Computed values

crystal; symmetry; case; method; remark; result
Ca-Mg-La compound Ca₂Mg₃La; No. 123; -; MACE-MPA-0 (machine-learned potential); -; mean atomic volume 31.2 Å^3/atom
HfP2O6F2; P-3m1; sheet, 3 layers; r2SCAN+D3(BJ)-ATM; -; ionisation energy 8.31 eV
Ga₃InP₂As₂; No. 156; neutral Ga_In, calculated in a cell of 32 atoms; vdW-DF-C09; -; "computed widest gap in the density of states around E_F 0.584 eV; computed HOMO-LUMO gap 0.584 eV"
Co-Cu-Al compound CoCuAl; No. 216; Cd_Cu, substituted fraction x = 1/16; r²SCAN; doubtful: the cells may be in different spin or electronic states, so their differences needn't come from the stated change; substitutional energy -3.93 eV
scandium titanium nitride (ScTi₂N₂); No. 71; (010) surface plane, d_slab = 6.2 Å; r²SCAN; -; surface formation energy 1.83 J/m2
InAgTeSe; No. 24; -; PET-MAD-S 1.6+D3(BJ) (machine-learned potential); -; mean atomic volume 30.3 Å^3/atom
2H delafossite copper aluminum oxide; -; Se_Al, substituted fraction x = 1/8; LDA; doubtful: it includes the strain energy of another functional's geometry; substitutional energy 10.10 eV
barium calcium titanium selenide (BaCaTiSe₄); No. 11; -; r²SCAN; -; computed VBM–CBM gap 2.00 eV
Rh2Ag2Cu10TaAl; Fmm2; -; PBEsol; -; E_f 0.08 eV/atom
Zr4Co; Ibam; (010) surface, 12.6 Å film; PET-OMat-S (machine-learned potential); -; surface formation energy 1.33 J/m2
vanadium oxydifluoride; No. 1; -; PBEsol; -; maximum site-projected spin moment 1.177 μB
strontium platinum copper silicide (SrPt₂CuSi₂); -; (101̄0) thin film, roughly 11 angstroms thick, using the ordered phase's crystallographic axes; LDA; doubtful; DOS near E_F (about ±0.2 eV) 0.364 states/eV per atom
BiAlTe3; P21/m; -; PBEsol; -; mean atomic volume 36.2 Å^3/atom
Mg-Mn-Rh-Pt compound MgMnRhPt; -; (110) thin film, ca. 9 Å thick, outermost magnesium exchanged for zinc; HSE06; -; magnetization M 1.24 Bohr magnetons per atom
Ti-Cu-Al compound Ti₃CuAl₂; No. 10; (001) surface plane, d_slab = 20.5 Å; HSE06; -; DOS near E_F (about ±0.2 eV) 0.775 states/eV per atom
magnesium zinc sulfide (MgZnS₂); No. 156; (112̄0) surface plane, d_slab = 7.8 Å; mBEEF; -; electron affinity (EA) 3.10 eV
Pd-Au-Zn compound Pd₅Au₂Zn₂; No. 12; neutral Va_Pd (next to 2 Au, 6 Pd and 4 Zn), calculated in a cell of 36 atoms; r²SCAN; -; DOS near E_F (about ±0.4 eV) 0.437 states/eV per atom
Zn₂CdSSe₂; No. 119; neutral Zn_Cd, vs. pure elements, 30 atoms/cell; PBEsol+D3; doubtful: it includes the strain energy of another functional's geometry; defect formation enthalpy ΔH_f 0.02 eV
Y-Pd-Au compound Y₂Pd₂Au; No. 127; (100) surface plane, d_slab = 3.7 Å; PET-OMAD-S (machine-learned potential); -; surface formation energy 1.27 J/m2
Sr-Zn compound SrZn; -; (001) thin film, ca. 12 Å thick, outermost zinc exchanged for mercury; optPBE-vdW; -; DOS near E_F (about ±0.2 eV) 0.956 states/eV per atom
rhodium antimonide (RhSb); No. 62; (001) surface plane, d_slab = 6.3 Å; PBEsol; -; DOS near E_F (about ±0.2 eV) 0.433 states/eV per atom
Mg6PtAg2; P-3m1; (10-10) surface, 4.1 Å film; MS-PBEl; -; computed VBM–CBM gap 0.00 eV
Fe-Pt-Ni compound Fe₂PtNi₅; No. 55; -; EAM (force field); -; "shear modulus (VRH average) 64.48 GPa; Hill-averaged Young's modulus 172.4 GPa; highest Γ-point phonon frequency of the simulation cell 303.4 1/cm; ν_VRH 0.337; v_L (polycrystal) 4.872 km s⁻¹; polycrystalline transverse sound velocity 2.414 km s⁻¹"
Ba-Pd-Sn compound Ba₃PdSn₃; No. 2; neutral Va_Pd, vs. pure elements, 28 atoms/cell; PBEsol; -; defect formation enthalpy ΔH_f 1.63 eV
SnSeTe; No. 62; (110) surface plane, d_slab = 7.8 Å; r²SCAN; -; E_vac − E_F 4.86 eV
ZrAuGe2; P4/nmm; -; PBEsol; -; computed VBM–CBM gap 0.00 eV
rhombohedral KNbO3; R3m; Sc substituting for K, 1 in 7; HSE06; -; "computed widest gap in the density of states around E_F 3.196 eV; computed HOMO-LUMO gap 0.000 eV"
Nb-Fe-Ga compound Nb₂FeGa₃; No. 194; -; PBEsol+DMFT; -; "max. long-lived d moment (PM state) 0.888 μB; max. instantaneous d moment 1.935 μB; quasiparticle mass renormalization 1.706"
strontium stannate; No. 74; Ce_Sr, Ce doping level: 25%; r²SCAN; doubtful: the moment doesn't fit the electron count, so bands are partly filled on this k-mesh; "net spin magnetic moment per cell 1.21 μB; maximum site-projected spin moment 1.100 μB"
Hf-V-Ga compound HfVGa; No. 129; -; PBEsol+DMFT; -; "max. long-lived d moment (PM state) 0.369 μB; max. instantaneous d moment 1.935 μB; quasiparticle mass renormalization 1.251"
PtCuZn3; C2/c; -; PBEsol; -; Debye temperature from elastic constants 281.9 K
platinum nickel oxide (Pt₃NiO₈); -; neutral Va_Pt in a sheet, calculated in a cell of 36 atoms; BEEF-vdW; -; maximum site-projected spin moment 0.177 μB